Computed values

## amorphous indium gallium zinc oxide with an atomic ratio of In:Ga:Zn = 2:1:3, O atom (neighbours Zn at 1.98 Å (which has 3 O), In at 2.09 Å (5 O), In at 2.16 Å (6 O), In at 2.23 Å (4 O); 2.53 Å from the defect) at an O vacancy holding one H (charge 0; as H on metal; the missing O was bonded to 2 In and 2 Zn; nearest metals Zn at 1.9 Å, In at 2.0 Å, Zn at 2.0 Å, In at 2.5 Å and In at 3.5 Å)
LAK on r2SCAN geometries results
remark: not checked against measurements; a learned potential made the glass; it may ionize in a larger cell; this form is never the stable one in HSE06
isotropic ¹⁷O hyperfine constant a_iso: -46.3 MHz
principal ¹⁷O hyperfine coupling constant of smallest magnitude: -37.8 MHz
intermediate-magnitude principal value of the ¹⁷O hyperfine tensor: -37.9 MHz
¹⁷O hyperfine tensor eigenvalue of greatest magnitude: -63.0 MHz

## amorphous InGaZnO4 (cooled at 270 K/ps), Ga atom (bonded to 4 O; 3.48 Å from the defect) at interstitial H (charge -1; as H on metal; nearest metals Ga at 1.5 Å, Zn at 2.5 Å, In at 2.6 Å, Zn at 2.9 Å and In at 3.3 Å)
r2SCAN results
remark: such values missed their lab check; a learned potential made the glass; usually not the lowest form at this charge
C_Q(⁷¹Ga): -15.5 MHz
η (EFG): 0.76

## C substituting for one Rh atom in the first layer of the Rh(100) surface, C shifts off the site during geometry optimization
rev-vdW-DF2 results
signed vertical distance of C above the clean slab's top atoms: 0.18 angstrom
distance of C from the ideal lattice position: 2.05 angstrom
closest carbon–rhodium contact distance: 1.93 angstrom
net Bader charge of C: -0.45 e
Δr_max (host atoms): 0.19 angstrom

## bromine–molybdenum neutral-atom pair in isolation, lowest-energy electronic solution found, vs. two non-interacting atoms
scalar-relativistic ωB97M-V results
remark: not checked against measurements
interatomic potential energy U(r) at r = 1.3 Å: 50.19 eV
interatomic potential energy U(r) at r = 1.4 Å: 32.17 eV
interatomic potential energy U(r) at r = 1.5 Å: 20.27 eV
interatomic potential energy U(r) at r = 1.6 Å: 12.19 eV
interatomic potential energy U(r) at r = 1.8 Å: 3.064 eV
interatomic potential energy U(r) at r = 2 Å: -1.170 eV

## amorphous Si3N4 with 4.3 NH2 and 4.3 NH per nm², etch step (*N)3Si(NH2) + HF(g) + HF(g) → (*N)2SiF(NH2) + *NH + HF(g) (HF breaking the Si-N back bond, with a second HF as the proton's relay), at a site where one Si atom starts bonded to N at 1.73, N at 1.73, N at 1.79, N at 1.79 Å, 1.16 nm² cell
HSE06-D3(BJ)//r2SCAN+rVV10 results
remark: not checked against measurements; its edge-sharing tetrahedra may be unusually reactive; one patch of a glass that a learned potential made; one site of one small amorphous model; the surface is metastable, as it has a lower form
energy change of reaction, separated reactants to products after desorption: -1.86 eV
reaction energy from the separated reactants to the adsorbed products, before desorption: -2.63 eV
ΔE_des of the gaseous product: 0.77 eV

## amorphous indium gallium zinc oxide with an atomic ratio of In:Ga:Zn = 4:1:1, O atom (bonded to 2 In, 1 Ga and 1 Zn at 1.95 to 2.22 Å), quenched structure 4, no defects
HSE06 on r2SCAN geometries results
remark: such values missed their lab check; a learned potential made the glass; the sign means little, as η is near 1
oxygen-17 quadrupolar coupling C_Q: 1.56 MHz

## a-GaZnO (Ga:Zn = 5:1), Ga atom (bonded to 5 O; 3.87 Å from the defect) at interstitial H (charge +1; as a hydroxyl; nearest metals Zn at 2.4 Å, Ga at 2.6 Å, Ga at 2.6 Å, Zn at 2.8 Å and Zn at 2.8 Å)
r2SCAN results
remark: not checked against measurements; a learned potential made the glass; without the cell's charged background, about 0.2 eV higher per unit of positive charge; with the core hole its sign may differ
initial-state Ga 1s core-level shift (CLS) from the mean Ga binding energy in the defect-free film: 0.21 eV
defect-induced initial-state shift in the Ga 1s binding energy of the same atom: 0.02 eV

## silicon (Si), Ni_Si center, neutral charge state, defect density 1×10²⁰ cm⁻³
r2SCAN + T-matrix and Boltzmann transport results
remark: this method missed its lab check; the change in the bonds probably reaches beyond the atoms calculated; rough, as its electronic state depends on the k-points; rough, as an atom is too loosely held to be harmonic
phonon thermal conductivity at 300 K with the defect's mass mismatch but unchanged force constants: 120 W/m-K
LTC at 300 K with the defect modelled solely by changes in interatomic force constants: 42.9 W/m-K

## CH3NH* dissociation into CH3* and NH* on the Al/Ni-terminated NiAl(110) surface
harmonic transition-state theory on optB88-vdW//rev-vdW-DF2 results
remark: the same calculation in rev-vdW-DF2 missed its lab check on barriers
log₁₀ of the forward rate constant kf (s⁻¹) at 200 °C: -3.5
log₁₀ of the forward rate constant kf (s⁻¹) at 300 °C: -0.6
log₁₀ of the forward rate constant kf (s⁻¹) at 400 °C: 1.5
log10 of the reverse rate constant in s⁻¹ at 300 °C, per site at unit coverages: -1.8

## amorphous indium gallium zinc oxide with an atomic ratio of In:Ga:Zn = 2:2:1, O atom (bonded to 2 In and 1 Ga; 3.88 Å from the defect) at interstitial H (charge -1; as H on metal; nearest metals Zn at 1.8 Å, In at 1.8 Å, Ga at 2.5 Å, Ga at 3.1 Å and In at 3.2 Å)
LAK on r2SCAN geometries results
remark: such values missed their lab check; a learned potential made the glass; usually not the lowest form at this charge
oxygen-17 quadrupolar coupling C_Q: 4.50 MHz

## amorphous indium gallium zinc oxide with an atomic ratio of In:Ga:Zn = 2:1:1, In atom (with a share of the trapped electrons; neighbours O at 2.11, 2.22, 2.23 and 2.42 Å; nearest metal Zn at 2.56 Å; 2.94 Å from the defect) at an O vacancy holding one H (charge -1; as H on metal; the missing O was bonded to 2 In and 2 Zn; nearest metals Zn at 1.5 Å, Zn at 2.1 Å, In at 2.5 Å, In at 2.5 Å and In at 2.9 Å)
HSE06 on r2SCAN geometries results
remark: such values missed their lab check, which had only other elements; a learned potential made the glass; it may ionize in a larger cell; metals trap two of the electrons, and in HSE06 such forms are almost never as stable as charge +1; includes a lasting rearrangement of the glass
C_Q(¹¹⁵In): 393 MHz
η (EFG): 0.57

## one Cr atom on defect-free freestanding single-layer 1T-ZrS2
rev-vdW-DF2 on r2SCAN+rVV10 geometries results
remark: the same calculation in r2SCAN+rVV10 missed its lab check
binding energy at the most stable site, relative to the free atom (positive = bound): 3.01 eV

## gas-phase reaction NiF2 → NiF + F
a collision-limit estimate on ωB97M(2)//PBE0-D3(BJ) results
remark: not checked against measurements; the program warned about an electronic state
upper-limit estimate of log10(k∞ / s⁻¹) at T = 200 °C: -35.2
upper-limit estimate of log10(k∞ / s⁻¹) at T = 300 °C: -26.1
upper-limit estimate of log10(k∞ / s⁻¹) at T = 400 °C: -19.8

## clean Cu(111), HfCl4 adsorbed, 0.88 nm² supercell
RPBE//r2SCAN+rVV10 results
remark: not checked against measurements
energy change on adsorption of the intact molecule (negative if bound): 0.86 eV

## Si-terminated bare CoSi2(111) surface (outermost trilayer Si-Co-Si), C atom (bonded to 2 H, O and C; one of 4 alike) of intact adsorbed Si(OEt)4, at a coverage of 0.91/nm²
r2SCAN on r2SCAN+rVV10 geometries results
Q_Bader of C (ground state): 0.38 e
Bader atomic charge q(C) in the core-hole final state, hole charge counted: -0.67 e
ΔN_Bader of the adsorbate (core-hole state minus ground state, overestimates charge transfer): 0.52
full span of initial-state C 1s XPS shifts within the set of like atoms (highest − lowest): 0.22 eV

## gaseous [AlI3]2, name: aluminium triiodide dimer
ωB97X-D3(BJ) results
net charge on each Al atom from Hirshfeld population analysis: 0.24 e
minimum Hirshfeld atomic charge q(I): -0.15 e
most positive Hirshfeld charge on a single I atom: 0.05 e

## gas-phase reaction ZnEt2(NHMe2) → ZnEt2 + HNMe2
a collision-limit estimate on r2SCAN-D4//PBE0-D3(BJ) results
remark: not checked against measurements; at the collision or kT/h limit
upper-limit estimate of log10(k∞ / s⁻¹) at T = 200 °C: 13.0

## gas-phase dissociation Bi(NMe2) → Bi + NMe2
CCSD(T)//ωB97X-D3(BJ) results
remark: not checked against measurements; a ground state's spin is unsure
BDE(0 K): 1.46 eV

## clean W(110), ordered monolayer of the phosphonic acid C18H39O3P (R-PO(OH)2 → RPO3* + H2, R = octadecyl)
BEEF-vdW on rev-vdW-DF2 geometries results
remark: this kind of calculation missed its lab check
most favourable monolayer density in terms of energy per molecule (of 3.54, 4.04 and 4.72): 4.72 molecules/nm²

## the gas-phase dissociative ionization e⁻ + ZnMe(hfac) → ZnMe + hfac⁺ (rearranged) + 2 e⁻, hfac: hexafluoroacetylacetonato
r2SCAN-D4//ωB97X-D3(BJ) results
remark: not checked against measurements
Eth (thermochemical, 0 K): 14.47 eV

## Mo(CH3)Cl3(ads) → MoCl3(ads) + CH3(ads) on Mo(110)
harmonic transition-state theory on r2SCAN+rVV10//rev-vdW-DF2 results
remark: the same calculation in rev-vdW-DF2 missed its lab check on barriers; a bond is so stretched that an adsorbate may be little more than its pieces; further bonds break past the saddle
log₁₀ of the forward rate constant kf (s⁻¹) at 200 °C: 11.5
log₁₀ of the forward rate constant kf (s⁻¹) at 300 °C: 11.9
log₁₀ of the forward rate constant kf (s⁻¹) at 400 °C: 12.1

## gas-phase reaction InH3(NHMe2) → InH3 + HNMe2
ωB97M(2)//PBE0-D3(BJ) results
remark: this method missed its lab check
bond dissociation enthalpy at 298 K: 92.3 kJ mol⁻¹

## gas-phase dissociation Si(NMe2)2(OMe)⁺ → Si(NMe2)(OMe) + NMe2⁺
ωB97M-V//ωB97X-D3(BJ) results
remark: not checked against measurements; a ground state's spin is unsure; the ion is taken intact, though it has a lower isomer
ΔE of dissociation at 0 K: 5.37 eV

## SiO2-covered Si(110), O atom (bonded to 1 H at 0.97 Å and 2 Si at 1.74 to 1.87 Å; bonded to the added H; 1.0 Å into the amorphous SiO2 from the interface) at interstitial H (charge +1; 1.2 Å into the amorphous SiO2 from the interface) in a stack
HSE06 results
remark: one small model of the interface
IAO-derived net atomic charge q(O) in the ground state: -0.73 e

## monoclinic hafnia (space group P21/c, No. 14), Si_Hf–H_i, ground-state structure at each charge state q
HSE06 results
remark: not checked against measurements
relaxation volume at charge -1, Fermi level at the top of the valence band: 8.6 Å3
relaxation volume in charge state -1 with the Fermi level at the conduction band minimum: 8.5 Å3
biaxial strain coefficient of the formation energy ((001) plane, tensile strain positive) in charge state -1, Fermi energy at the valence-band maximum: -113 meV/%
formation energy strain slope, uniaxial tension ∥ [100], q = -1, EF − E_VBM = 0: -105 meV/%

## trigonal diniobium nitride (Nb2N) (space group P-31m, No. 162), W hopping between interstitial positions
r2SCAN results
tungsten Bader net charge in the minimum-energy state: -0.63 e
m_W, lowest-energy state: 0.0 Bohr magnetons
defect relaxation volume in the ground state: 21.5 Å3
shortest W–N interatomic distance in the most stable configuration: 2.32 angstrom
shortest W–Nb interatomic distance in the most stable configuration: 2.39 angstrom

## C54 TiSi2 with C substituted on Si sites at the (131) twin boundary, one solute per 0.73 nm² of boundary, lattice parameters ordered a < b < c
RPBE results
remark: not checked against measurements
change in Griffith work of interfacial separation per solute atom (Rice-Wang, negative if embrittling), solute at the energetically preferred site on either fracture surface: -0.38 eV

## (2×2)-O/Ru(0001) (0.25 ML, hcp hollow), C atom (bonded to 2 O) of intact adsorbed CO2, at a coverage of 0.99/nm²
PBEsol ΔSCF on r2SCAN+rVV10 geometries results
C 1s core-level binding energy relative to EF (calibrated against one experimental peak): 289.03 eV

## Al(N(CH3)2)(CH3)2/γ-TiAl(110) (Al termination)
r2SCAN+rVV10//rev-vdW-DF2 results
remark: the same calculation in rev-vdW-DF2 missed its lab check; some starts fell apart, so it may be short-lived; the slab's lower magnetic state isn't used
adsorption energy E_ads (negative = bound): -1.99 eV
formation energy referenced to solid Al and gas-phase CH4, NH3 and H2: 1.23 eV

## Si–C bond cleavage by aqueous NH2O⁻ in the low-k organosilicate cluster model Si(OH)3-CH3, microsolvated by 3 extra waters, 1 mol/L etchant, associative route
LC-ωPBE-D3(BJ)/SMD//B3LYP-D4 results
remark: this method missed its lab check; the change with temperature is unreliable; B3LYP-D4 and ωB97M-V disagree, so the saddle may be misplaced
log10 of the pseudo-first-order Eyring rate constant per bond in s⁻¹ at 80 °C and 1 mol/L etchant: -8.8

## monoclinic HfO2(010) between Mo(110) electrodes, model's 2 Hf atoms bonded to six O in the monoclinic HfO2(010) in a stack
PBEsol on r2SCAN geometries results
remark: atoms' shifts narrowly missed their lab check; one small model of the interface; the shift's zero is unsure by a few tenths of an eV; the frozen core made Hf's shifts 21% too large in test molecules
average hafnium 4f binding-energy shift without final-state effects, measured from the mean line position in monoclinic HfO2(010) at a distance of 3 to 5.5 Å from the metal: -0.48 eV
minimum initial-state Hf 4f core-level shift relative to the mean line position 3 to 5.5 Å from the metal in monoclinic HfO2(010): -0.68 eV
initial-state shift of the hafnium 4f binding energy (highest value, relative to the mean in monoclinic HfO2(010) at 3–5.5 Å from the metal): -0.28 eV

## H2O2-mediated Ge–O bond scission in the GeO2 model cluster Ge(OH)3-OGeH3 in water without cleavage of the etchant's O–O bond, microsolvated by 3 extra waters, 1 mol/L etchant, associative route
r2SCAN-D4/SMD//B3LYP-D4 results
remark: this method missed its lab check; the change with temperature is unreliable
log10 of the pseudo-first-order Eyring rate constant per bond in s⁻¹ at 80 °C and 1 mol/L etchant: 5.1